Simulation summary

Formula & Symmetry & System & Method & Remark & Result \\
\hline
isolated neutral I–Ir diatomic system & - & lowest electronic state found, head-on collision, by centre-of-mass energy & scalar-relativistic LDA & not checked against measurements; lacks spin-orbit coupling, which matters here & internuclear separation at closest approach for E = 1 eV 1.876 Å; internuclear separation at closest approach for E = 3 eV 1.820 Å; internuclear separation at closest approach for E = 10 eV 1.689 Å; internuclear separation at closest approach for E = 30 eV 1.507 Å; internuclear separation at closest approach for E = 100 eV 1.260 Å \\
gaseous AlBr2I & - & name: dibromoiodoaluminium & ωB97M-V//ωB97X-D3(BJ) & - & I 5p character of the vertically ionized orbital 85 %; Br 4p character of the vertically ionized orbital 13 %; rms radius of the hole orbital for vertical ionization 2.0 Å \\
F-43m GaAs with [Bi_As] = 1.4×10²¹ cm⁻³ (6.25% of As sites) & - & periodic array of neutral dopants, at the undoped r2SCAN lattice, no spin-orbit coupling & TASK on r2SCAN geometries & the same calculation in HSE06 missed its lab check & calculated Δ(E$_C$ − E$_V$) on doping for the host-like band edges -0.127 eV \\
N$_2$O(ads) on Si$_{0.5}$Ge$_{0.5}$(100)-(2×1)-H, with two H per dimer, one on each atom & - & coverage 0.82 per nm², intact & r2SCAN+rVV10 & one random arrangement of the alloy; at best metastable, as a reacted form is lower in r2SCAN+rVV10 & E$_{def}$(surface) 0.00 eV; E(adsorbate in adsorbed geometry) − E(relaxed free adsorbate) 0.00 eV; interaction term of the adsorption energy, with adsorbate and surface in their deformed geometries -0.19 eV; ΔE$_c$,nl on adsorption (nonlocal dispersion term) -0.12 eV; change in zero-point energy upon adsorption 0.01 eV; maximum harmonic frequency of the adsorbate 2337 cm⁻¹ \\
Y/Al co-doped CaTiO$_3$ perovskite (4 Y replacing Ca and 4 Al replacing Ti per 8 f.u.) & - & one quasi-random cell, stress-free, space group P1, pseudocubic axes a ≤ b ≤ c, single domain at 0 K and fixed strain & r2SCAN+rVV10 with PBEsol's Born charges and ε∞ & this method missed its lab check; the perovskite cell's tilts and polarity may come from its cation order; the cell is polar, so this may be a frozen ferroelectric's response; r2SCAN+rVV10 overestimates undoped CaTiO3's permittivity & large-signal ε$_r$ (E ∥ a, ±1 MV/cm) 35.8; dielectric polarisation induced along a by a 1 MV cm⁻¹ field in the lower-permittivity sense 3.06 μC/cm²; capacitive energy density at an a-axis electric field of 1 MV/cm with the stiffer polarity 1.51 J/cm³; induced dipole moment per unit volume along a at 1 MV/cm (softer bias polarity) 3.10 μC/cm²; energy storage density at 1 MV/cm along the a axis, in the softer sense 1.54 J/cm³ \\
gaseous MoF2(NH2) & - & name: amidodifluoromolybdenum & ωB97M-V//ωB97X-D3(BJ) & not checked against measurements & vertical ionisation energy (VIE) 8.89 eV; adiabatic ionisation potential (AIP) 8.42 eV; vertical electron affinity 0.68 eV \\
a-InGaZnO$_4$ at a low density of 4.75 g/cm³ & - & In atom (neighbours O at 2.08, 2.09, 2.12 and 2.50 Å; H at 1.92 Å; nearest metal Ga at 3.21 Å; 1.92 Å from the defect) at an O vacancy holding one H (charge +1; as H on metal; the missing O was bonded to 3 In; nearest metals In at 2.2 Å, In at 2.2 Å, In at 3.0 Å, Zn at 3.2 Å and In at 3.7 Å) & DFT (r2SCAN) & such values missed their lab check, which had only other elements; a learned potential made the glass & C_Q (e²qQ/h) of ¹¹⁵In -187 MHz; asymmetry parameter η of the electric field gradient tensor 0.77 \\
Ni$_2$Al$_3$ & P$\bar{3}$m1 & disorder due to antisite defects, long-range order parameter 0.75, where 1 is ordered and 0 random & DFT (PBEsol) & - & typical Ni–Ni NN distance 2.57 Å; typical nearest-neighbor distance from Ni to Al 2.37 Å; typical Al–Al NN distance 2.65 Å \\
HfO$_2$ (hafnium oxide) & Pca2$_1$ & point defect V$_{\mathrm{Hf}}$, net spin 0 μB at charge -2 and 1 μB at charge -3, in a metastable form at charge -2 & hybrid DFT (HSE06) & one charge is never the lowest (negative U) & ΔQ (-2/-3) 7.52 amu^½ Å; largest shift in atomic position between the relaxed -2 and -3 charge states 0.79 Å \\
t-ZrO$_2$ (P42/nmc) & - & clamped to the polar phase's (011) plane at -2% biaxial strain, in its own lowest orientation & r2SCAN+rVV10 & - & theoretical density 6.182 g/cm³; effective frequency of the polar phonons 194 cm⁻¹ \\
wurtzite aluminum nitride & P6$_3$mc & point defect Ag$_{\mathrm{Al}}$, charge -2, no free-carrier scattering, 1e20 defects/cm³, averaged over directions & HSE06 (partly with r2SCAN force constants) + T-matrix and Boltzmann transport & the same calculation in r2SCAN missed its lab check on dopants that give free carriers; the defect's scattering is probably a little low; from a small supercell, whose images affect the defect strongly & κ$_L$ at 200 K 153 W m⁻¹ K⁻¹; κ$_L$ at 400 K 97.4 W m⁻¹ K⁻¹; κ$_L$ at 600 K 72.5 W m⁻¹ K⁻¹ \\
WSi2 & - & step along [1-10] on the (110) surface, C11b structure, unreconstructed, one layer high, from the vicinal (3 3 -2) surface with terraces 11.7 Å wide, third lowest-energy edge termination in PBEsol at midway chemical potentials, whose least coordinated atom is W with 5 neighbours, with 1 fewer Si atom per period than the crystal and its terraces would have, for the W atom with 5 neighbours within 3.13 Å & DFT (PBEsol) & - & outward displacement from the bulk position normal to the vicinal surface -0.17 Å; average bond length change relative to bulk -4.1 %; ε$_d$ − E$_F$ (occupied states only) -2.08 eV \\
dissociation step cyclo[C(CH$_2$CH$_3$)(SiH$_2$)CHCHCHCH]_ads → CpEt_ads + SiH$_2$_ads on the CoSi$_2$(111) slab terminated by Si & - & - & harmonic transition-state theory on RPBE//rev-vdW-DF2 & - & log10(k$_f$/s⁻¹) at 200 °C 7.9; log10(k$_f$/s⁻¹) at 300 °C 8.8; log10(k$_f$/s⁻¹) at 400 °C 9.5; log10(k$_{rev}$/s⁻¹) at 300 °C, per site at unit coverages 4.3 \\
gas-phase protolysis Ru(EtCp)(dmpd) + CH3OH → Ru(CH3O)(EtCp) + Hdmpd & - & Hdmpd: 2,4-dimethyl-1,3-pentadiene, dmpd: 2,4-dimethylpentadienyl & transition-state theory with Eckart tunneling on PW6B95-D3(BJ)//ωB97X-D3(BJ) & the same calculation in ωB97M-V missed its lab check on rates & decadic logarithm of the reaction rate constant in cm³ per molecule per second at 100 °C in the high-pressure limit -29.5; decadic logarithm of the reaction rate constant in cm³ per molecule per second at 200 °C in the high-pressure limit -24.9; decadic logarithm of the reaction rate constant in cm³ per molecule per second at 300 °C in the high-pressure limit -22.9; decadic logarithm of the reaction rate constant in cm³ per molecule per second at 400 °C in the high-pressure limit -21.7 \\
methyl-functionalized amorphous SiO$_2$ (model of SiOCH) with 2.8 Si-CH$_3$/nm² and 1.4 OH/nm² & - & reaction [C4H10O3Si]H* + RuO4 → [C4H10O3Si]ORuO2(OH)* at a full inhibitor layer of butyltrihydroxysilane (bound by Si(nBu)(OH)3 → SiC4H11O3* + H*; 2.8 per nm²), 1.45 nm² cell & rev-vdW-DF2//r2SCAN+rVV10 & not checked against measurements; an unconfirmed saddle; one patch of a glass that a learned potential made; the slab may have a lower form & transition-state level, with the zero of energy at the separated reactants 0.56 eV; activation barrier relative to the adsorbed state 0.98 eV \\
c-boron phosphide & - & point defect Ta$_{\mathrm{B}}$, charge +2, Ta relaxed off the site, no free-carrier scattering & r2SCAN + T-matrix and Boltzmann transport & this method missed its lab check on dopants that give free carriers & defect concentration for a 10% reduction in lattice thermal conductivity at 300 K 6.6e+17 cm⁻³; defect concentration for a 50% reduction in lattice thermal conductivity at 300 K 1.5e+19 cm⁻³ \\
an isolated pair of neutral Na and Ta atoms & - & lowest electronic state found, head-on collision, by centre-of-mass energy & scalar-relativistic LDA & not checked against measurements & internuclear separation at closest approach for E = 300 eV 0.734 Å; internuclear separation at closest approach for E = 1000 eV 0.523 Å; internuclear separation at closest approach for E = 3000 eV 0.360 Å \\
gaseous Hf(NH2)(NMe2)⁺ & - & doublet, cation of: amido(dimethylamido)hafnium & ωB97X-D3(BJ) & - & net Hirshfeld charge on the Hf atom 0.95 e; amido ligand charge (Hirshfeld) -0.05 e; Hirshfeld partial charge of the N(CH3)2 ligand 0.10 e; Hirshfeld N$_α$ − N$_β$ for the Hf atom 0.96; Hirshfeld spin population ρ$_s$(amido) 0.02; spin population (Hirshfeld) on N(CH3)2 0.02 \\
gas-phase dissociative electron attachment e⁻ + Fe(iPr-amd) → Fe⁻ + iPr-amd & - & iPr-amd: N,N'-diisopropylacetamidinato & PBE0-D3(BJ)//ωB97X-D3(BJ) & not checked against measurements; a ground state's spin is unsure & thermodynamic threshold (T = 0 K) 2.69 eV \\
amorphous indium gallium zinc oxide with an atomic ratio of In:Ga:Zn = 2:1:2 & - & O atom (bonded to 2 In and 2 Zn; 3.01 Å from the defect) at interstitial H (charge -1; as H on metal; nearest metals Zn at 1.6 Å, In at 2.0 Å, Zn at 2.8 Å, Zn at 3.5 Å and Zn at 3.6 Å) & HSE06 on r2SCAN geometries & such values missed their lab check; a learned potential made the glass; usually not the lowest form at this charge & ¹⁷O quadrupolar coupling constant C_Q 3.14 MHz \\
complex of two neighboring N_Se defects, one in each Se plane, in free-standing single-layer 2H-WSe$_2$ & - & - & rev-vdW-DF2 & - & favoured charge state q for E$_F$ in the middle of the gap 0.00 e \\
cleavage of oxygen from surface-bound CC(O)CC(CF$_2$)O, with CCCC(CF$_2$)O and O both staying adsorbed, on θ-CuAl$_2$(001) terminated by aluminum & - & - & harmonic transition-state theory on RPBE//rev-vdW-DF2 & the surface itself rearranges; only an estimate, as no saddle converged & log10(k$_f$/s⁻¹) at 200 °C 7.6; log10(k$_f$/s⁻¹) at 300 °C 8.6; log10(k$_f$/s⁻¹) at 400 °C 9.3; log10(k$_{rev}$/s⁻¹) at 300 °C, per site at unit coverages -7.6 \\
interstitial oxygen in amorphous indium gallium zinc oxide (In:Ga:Zn = 1:2:1) & - & at a site where it rests at charge 0 as a peroxide ion, with O bonded to Ga at 1.93 Å, Zn at 2.11 Å, and O bonded to Ga at 1.93 Å, In at 2.23 Å & DFT (r2SCAN) & a learned potential made the glass; not checked against measurements, and a related check on crystals missed; the RPA puts such levels lower in energy; one site in one model & (0/2−) level's depth below the conduction band minimum 0.93 eV \\
Si(100)-(2×1), with one Cl on each dimer atom & - & etch step Cl2(g) → Cl (on the site's neighbour Si) + Cl (on the site's own Si), with the surface's Si-Si parted (the first reaction of Cl2 near the Si-O back bond of (*O)(*Si)(*SiCl)SiCl; O inserted in one of its back bonds), 1.18 nm² cell & rev-vdW-DF2//r2SCAN+rVV10 & r2SCAN+rVV10 missed its lab check on barriers; another bond may react more easily & E$_a$ (from the adsorbed state) 0.46 eV; transition-state energy minus the sum of the isolated reactant energies 0.25 eV; reverse activation energy 2.45 eV; overall forward barrier (maximum energy rise between any two states in reaction order) 0.46 eV \\